Calculations on a (0001) film of Co (about 10 Å thick, with Ir for the outermost Co) with GGA-PBE yield a density of states within about 0.2 eV of the Fermi level of 1.091 states/eV per atom, a spin polarisation near the Fermi level of -33.02 % and a largest spin moment on one atom of 1.809 μB.
With GGA-PBEsol, we obtain for the (100) surface plane of SbSe₃ in No. 123 (thickness t = 8.7 Å) a density of states within about 0.2 eV of the Fermi level of 0.458 states/eV per atom.
Calculations on the (110) surface plane of intermetallic TiWRuCu in No. 99 (thickness t = 4.4 Å) with r²SCAN yield a density of states within about 0.2 eV of the Fermi level of 0.860 states/eV per atom.
Calculations on CuSe2 in Pnnm with r2SCAN+rVV10 yield a density of states within about 0.2 eV of the Fermi level of 0.462 states/eV per atom.
With GGA-PBE, we obtain for the (001) surface plane of C54-TiSi₂ (thickness t = 10.7 Å) a density of states within about 0.2 eV of the Fermi level of 0.613 states/eV per atom.
Calculations on the (112̄0) surface plane of intermetallic Li₄Ag₂PbBi in No. 160 (thickness t = 9.4 Å) with GGA-PBEsol (remark: doubtful) yield a density of states within about 0.2 eV of the Fermi level of 0.265 states/eV per atom.
With r²SCAN, we obtain for the (100) surface of Au5CuSn6 in C2/m (6.6 Å film) (remark: doubtful) a density of states within about 0.2 eV of the Fermi level of 0.300 states/eV per atom.
With LDA, we obtain for the (101̄0) surface plane of intermetallic Co₂AlPb₂ in No. 164 (thickness t = 6.9 Å) a density of states within about 0.2 eV of the Fermi level of 0.998 states/eV per atom.
Calculations on the (010) surface plane of ordered NbW₀.₅Mo₀.₅ in No. 65 (thickness t = 9.1 Å) with GGA-PBE yield a density of states within about 0.2 eV of the Fermi level of 0.917 states/eV per atom.
With r²SCAN, we obtain for the (101̄1) surface plane of titanium oxide Ti₃O₂ in No. 167 (thickness t = 6.3 Å) a density of states within about 0.2 eV of the Fermi level of 0.678 states/eV per atom.
Calculations on the (001) surface plane of intermetallic Ta₂Mo in No. 69 (thickness t = 6.8 Å) with GGA-PBE yield a density of states within about 0.2 eV of the Fermi level of 1.171 states/eV per atom.
Calculations on a (0001)-oriented film of intermetallic FeRu₃ (about 8 Å thick, with rhodium in place of the outermost iron) with GGA-PBEsol (remark: doubtful) yield a density of states within about 0.2 eV of the Fermi level of 1.137 states/eV per atom.
Calculations on the (112̄0) surface plane of ordered W₀.₅Mo₀.₅Sb in No. 187 (thickness t = 3.6 Å) with AM05 yield a density of states within about 0.2 eV of the Fermi level of 1.736 states/eV per atom.
Calculations on intermetallic InSn in No. 123 with WC yield a density of states within about 0.2 eV of the Fermi level of 0.501 states/eV per atom and a mean Fermi velocity of 10.85 10⁵ m/s.
Calculations on Si₂CGe in No. 160 with GGA-PBE yield a density of states within about 0.2 eV of the Fermi level of 0.239 states/eV per atom and a mean Fermi velocity of 8.175 10⁵ m/s.
Calculations on the (010) surface plane of titanium palladium silicide TiPdSi₂ in No. 11 (thickness t = 7.0 Å) with r2SCAN+rVV10 yield a density of states within about 0.2 eV of the Fermi level of 0.563 states/eV per atom.
With LDA, we obtain for fcc Cu a density of states within about 0.2 eV of the Fermi level of 0.308 states/eV per atom and a mean Fermi velocity of 10.80 10⁵ m/s.
With r²SCAN, we obtain for the (11-20) surface of LaY in P3m1 (7.4 Å film) a density of states within about 0.2 eV of the Fermi level of 1.717 states/eV per atom.
Calculations on the (0001) surface plane of intermetallic WMo₂ in No. 164 (thickness t = 5.4 Å) with r²SCAN yield a density of states within about 0.2 eV of the Fermi level of 1.022 states/eV per atom.
With GGA-PBEsol, we obtain for the (001) surface plane of intermetallic LaGa₂ in No. 74 (thickness t = 4.2 Å) a density of states within about 0.2 eV of the Fermi level of 1.061 states/eV per atom.
With GGA-PBE, we obtain for the (001) surface plane of MoSi2-type AlAu₂ (thickness t = 13.1 Å) a density of states within about 0.2 eV of the Fermi level of 0.274 states/eV per atom.
With GGA-PBEsol, we obtain for 3R-TaSe₂ a density of states within about 0.2 eV of the Fermi level of 0.788 states/eV per atom and a mean Fermi velocity of 2.772 10⁵ m/s.
Calculations on the (100) surface plane of intermetallic NbRuAl₂ in No. 119 (thickness t = 3.9 Å) with GGA-PBEsol yield a density of states within about 0.2 eV of the Fermi level of 0.967 states/eV per atom.
Calculations on the (100) surface plane of niobium tungsten silicide NbWSi₄ in No. 12 (thickness t = 16.1 Å) with rSCAN yield a density of states within about 0.2 eV of the Fermi level of 0.412 states/eV per atom.
Calculations on the nickel indium antimonide Ni₂InSb in No. 31 with RPBE yield a density of states within about 0.2 eV of the Fermi level of 0.433 states/eV per atom.
Calculations on the (001) surface plane of pyrite-type CuS₂ (thickness t = 8.6 Å) with GGA-PBEsol yield a density of states within about 0.2 eV of the Fermi level of 0.625 states/eV per atom.
Calculations on the (110) surface plane of intermetallic TiW₆ in No. 12 (thickness t = 8.6 Å) with GGA-PBEsol yield a density of states within about 0.2 eV of the Fermi level of 0.798 states/eV per atom.
With GGA-PBEsol, we obtain for the (110) surface plane of intermetallic AgCuNiSn in No. 216 (thickness t = 8.9 Å) a density of states within about 0.2 eV of the Fermi level of 0.458 states/eV per atom.
Calculations on the (100) surface of Pd2GeSi in Pmn21 (3.5 Å film) with r²SCAN yield a density of states within about 0.2 eV of the Fermi level of 0.399 states/eV per atom.
With WC, we obtain for the (101̄0) surface plane of hcp Cd (thickness t = 15.2 Å) (remark: doubtful) a density of states within about 0.2 eV of the Fermi level of 0.343 states/eV per atom.
Calculations on the (101̄0) surface plane of titanium niobium carbide TiNbC₂ in No. 166 (thickness t = 5.4 Å) with LDA yield a density of states within about 0.2 eV of the Fermi level of 0.623 states/eV per atom.
With GGA-PBE, we obtain for the (111) surface plane of Ag in No. 225 (thickness t = 4.8 Å) a density of states within about 0.2 eV of the Fermi level of 0.296 states/eV per atom.